Simulation summary

* WO3 in the amorphous state, reaction W-O + H2 → W-H + H-O of one molecule with one W-O bond, at one 1.7 Å bond picked for a low product, with the attacked W bonded to 4 O, and the leaving O to 1 W, before the molecule comes: r2SCAN+rVV10 (remark: a learned potential made the glass; its cells are open ones, with large voids) Bader charge of the attacked W 2.89 e, Bader charge of the leaving O -0.84 e